Calculated properties

r2SCAN+rVV10 gives Ba₂As (Cmce, No. 64) an energy of formation of -1.09 eV per atom.

MS2 predicts that Heusler SnHfRu₂ (Fm3̄m, No. 225) has an energy of formation of -0.73 eV per atom.

r2SCAN+D3 gives ZrCl₃ (P6₃/mcm, No. 193) an energy of formation of -2.10 eV per atom. In experiments on ZrCl3 (phase not stated), the formation enthalpy is -719.6 kJ/mol.

r2SCAN+U predicts that Ti₂O₃ (C2/c, No. 15) has an energy of formation of -3.15 eV per atom. In experiments on Ti2O3 (R-3c), the formation enthalpy is -1520.8 kJ/mol (298 K).

r2SCAN+rVV10 gives Cs3U2S7 (C2/m) an energy of formation of -1.57 eV per atom.

DFT (r2SCAN) gives In₂Sr₅N₄ (Cmce, No. 64) an energy of formation of -0.68 eV per atom.

r2SCAN+U predicts that CoAg₃F₇ (P1, No. 1) has an energy of formation of -1.59 eV per atom.

rVV10 predicts that CdSb (Pbca, No. 61) has an energy of formation of -0.03 eV per atom. In experiments on it, the formation enthalpy is -14.4 kJ/mol (298 K).

DFT (r2SCAN) predicts that Pt₆Ca₃Si₂ (Im3̄m, No. 229) has an energy of formation of -1.00 eV per atom.

DFT (r2SCAN) predicts that Ca₆ON₂F₃ (C2/m, No. 12) has an energy of formation of -2.50 eV per atom.

revTPSS gives paraelectric SbSI an energy of formation of -0.35 eV per atom. Experiment gives SbSI (phase not stated) a formation enthalpy of -25.4 kcal/mol (vapour pressure measurement).

DFT (r2SCAN) predicts that LaBa₃O₄ (Pmn2₁, No. 31) has an energy of formation of -2.80 eV per atom.